Computed values

Compound; Symmetry; Case; Functional; Remark; Result
monoclinic Y2Sc2In3N7; C2/m, #12; neutral vacant Y site, periodic cell with 42 atoms; r2SCAN+rVV10; doubtful: the moment doesn't fit the electron count, so bands are partly filled on this k-mesh; "total spin magnetic moment of the cell 2.28 Bohr magnetons; highest spin moment of any atom 0.387 Bohr magnetons"
monoclinic K2Ti2O5 (potassium dititanate); C2/m, #12; P-for-O substitution (next to 1 Ti), sublattice concentration 1/20; BEEF-vdW; -; "total spin magnetic moment of the cell 1.001 Bohr magnetons; highest spin moment of any atom 0.353 Bohr magnetons"
hexagonal perovskite barium nickelate; -; Sb-for-Ni substitution, sublattice concentration 1/12; PBEsol+U; -; "total spin magnetic moment of the cell 0.991 Bohr magnetons; highest spin moment of any atom 0.831 Bohr magnetons"
CsLiTeCl6; P312; neutral Cl vacancy, 27-atom cell; LAK; -; "total spin magnetic moment of the cell 1 Bohr magnetons; highest spin moment of any atom 0.407 Bohr magnetons"
tetragonal La2MoO6; I4_1/acd, #142; P-for-O substitution (4-fold site), sublattice concentration 1/24; r2SCAN+rVV10; -; "total spin magnetic moment of the cell 1 Bohr magnetons; highest spin moment of any atom 0.200 Bohr magnetons"
rhombohedral BaSrBiSbO6; R3, #146; Ge-for-Bi substitution, sublattice concentration 1/4; r2SCAN+rVV10; -; "total spin magnetic moment of the cell 1 Bohr magnetons; highest spin moment of any atom 0.209 Bohr magnetons"
cubic PuAl2; Fd-3m, #227; Hf-for-Pu substitution, sublattice concentration 1/16; DFT-PBEsol; doubtful: the moment doesn't fit the electron count, so bands are partly filled on this k-mesh; "total spin magnetic moment of the cell 5.561 Bohr magnetons; highest spin moment of any atom 4.886 Bohr magnetons"
orthorhombic Li3BrI2; Imm2, #44; Se-for-I substitution, sublattice concentration 1/18; DFT (r2SCAN); -; "total spin magnetic moment of the cell 1 Bohr magnetons; highest spin moment of any atom 0.562 Bohr magnetons"
orthorhombic ZnCrAlS4; Imma, #74; neutral Cr antisite on the Al site, periodic cell with 28 atoms; r2SCAN+rVV10; -; "total spin magnetic moment of the cell 15 Bohr magnetons; highest spin moment of any atom 2.877 Bohr magnetons"
Mg2C3; Pnnm; Zn substituting for C (2-fold site), 1 in 24; DFT (LDA); doubtful: the moment doesn't fit the electron count, so bands are partly filled on this k-mesh; "total spin magnetic moment of the cell 1.391 Bohr magnetons; highest spin moment of any atom 0.152 Bohr magnetons"
RuTlF6; R-3; Pb substituting for Ru, 1 in 4; r2SCAN+rVV10; -; "total spin magnetic moment of the cell 8 Bohr magnetons; highest spin moment of any atom 1.763 Bohr magnetons"
triclinic Mn2V2O7 (manganese pyrovanadate); P-1, #2; neutral vacant O site (4-fold site), periodic cell with 66 atoms; DFT-PBEsol; -; "total spin magnetic moment of the cell 62 Bohr magnetons; highest spin moment of any atom 3.957 Bohr magnetons"
monoclinic ThSe2Cl2; C2/m, #12; O-for-Cl substitution, sublattice concentration 1/12; r2SCAN+D3(BJ); -; "total spin magnetic moment of the cell 1 Bohr magnetons; highest spin moment of any atom 0.091 Bohr magnetons"
rhombohedral Li2PdTeO6; R3, #146; As-for-Te substitution, sublattice concentration 1/4; DFT (LDA); -; "total spin magnetic moment of the cell 0.937 Bohr magnetons; highest spin moment of any atom 0.074 Bohr magnetons"
rhombohedral CaTiF6 (calcium hexafluorotitanate); R-3, #148; vanadium-for-Ti substitution, sublattice concentration 1/4; mBEEF; doubtful; total spin magnetic moment of the cell 1 Bohr magnetons
tetragonal Ag2ZnCl4; I-4, #82; Se-for-Cl substitution, with 12.5% selenium; DFT (r2SCAN); -; total spin magnetic moment of the cell 1 Bohr magnetons
monoclinic Ag2Al2S3Te; C2, #5; As-for-S substitution (site 1 of 2), sublattice concentration 1/12; BLYP; doubtful; "total spin magnetic moment of the cell 0.331 Bohr magnetons; highest spin moment of any atom 0.073 Bohr magnetons"
Sr2TeBr2; P-3m1; Se substituting for Br, 1 in 12; r2SCAN+rVV10; -; "total spin magnetic moment of the cell 1 Bohr magnetons; highest spin moment of any atom 0.416 Bohr magnetons"
ZrO2; C2/m; neutral Zr vacancy (site 1 of 2), 36-atom cell; SCAN+rVV10; -; "total spin magnetic moment of the cell 2 Bohr magnetons; highest spin moment of any atom 0.719 Bohr magnetons"
orthorhombic Fr2GeP2; Ibam, #72; neutral Ge antisite on the P site, periodic cell with 30 atoms; DFT-PBEsol; -; "total spin magnetic moment of the cell 1 Bohr magnetons; highest spin moment of any atom 0.254 Bohr magnetons"
tetragonal Rb2PoBr6; I4/m, #87; neutral vacant Po site, periodic cell with 36 atoms; DFT (r2SCAN); -; "total spin magnetic moment of the cell 4 Bohr magnetons; highest spin moment of any atom 0.663 Bohr magnetons"
reidite (zirconium silicate); I4_1/a, #88; Re-for-Zr substitution, sublattice concentration 1/8; DFT-PBEsol; -; "total spin magnetic moment of the cell 1 Bohr magnetons; highest spin moment of any atom 0.604 Bohr magnetons"
monoclinic Cu2CrGaO4; C2/m, #12; Cd-for-Cu substitution, sublattice concentration 1/8; DFT (r2SCAN); -; "total spin magnetic moment of the cell 0.969 Bohr magnetons; highest spin moment of any atom 2.561 Bohr magnetons"
KMnCO3F; P-6c2; neutral K vacancy, 42-atom cell; PBEsol+U; not the ground state; "total spin magnetic moment of the cell 29 Bohr magnetons; highest spin moment of any atom 4.606 Bohr magnetons"
tetragonal GeS2 (germanium disulfide); I-42d, #122; In-for-Ge substitution, sublattice concentration 1/16; LAK; doubtful; total spin magnetic moment of the cell 0.963 Bohr magnetons
triclinic Li6CuB4O10; P1, #1; neutral vacant O site (site 4 of 10), periodic cell with 42 atoms; BEEF-vdW; -; "total spin magnetic moment of the cell 0.000 Bohr magnetons; highest spin moment of any atom 0.000 Bohr magnetons"
tetragonal BeCd3Te4; I-42m, #121; Cu-for-Cd substitution (site 1 of 2), sublattice concentration 1/15; DFT (r2SCAN); doubtful: the moment doesn't fit the electron count, so bands are partly filled on this k-mesh; "total spin magnetic moment of the cell 0.740 Bohr magnetons; highest spin moment of any atom 0.167 Bohr magnetons"
trigonal Na2SO3 (sodium sulfite); P-3, #147; neutral vacant Na site (site 1 of 3), periodic cell with 36 atoms; DFT (LDA); -; "total spin magnetic moment of the cell 0.998 Bohr magnetons; highest spin moment of any atom 0.056 Bohr magnetons"
trigonal GaAl5P2As4; P3m1, #156; neutral vacant Al site (site 4 of 5), periodic cell with 48 atoms; PBEsol+SOC; doubtful: the moment doesn't fit the electron count, so bands are partly filled on this k-mesh; "total spin magnetic moment of the cell 1.199 Bohr magnetons; highest spin moment of any atom 0.217 Bohr magnetons; largest magnitude of the atomic orbital moment μL 0.001 Bohr magnetons"
KLiCd3O4; Cm; P substituting for O (site 1 of 4), 1 in 12; DFT-PBEsol; -; "total spin magnetic moment of the cell 1 Bohr magnetons; highest spin moment of any atom 0.349 Bohr magnetons"
tetragonal zircon BiVO4; I41/amd; W substituting for V, 25% W; DFT-PBEsol; doubtful; "total spin magnetic moment of the cell 0.327 Bohr magnetons; highest spin moment of any atom 0.072 Bohr magnetons"
monoclinic CsCr5S8; C2/m, #12; Cl-for-S substitution (site 1 of 4), with 6.25% chlorine; BEEF-vdW; not the ground state; "total spin magnetic moment of the cell 31 Bohr magnetons; highest spin moment of any atom 3.120 Bohr magnetons"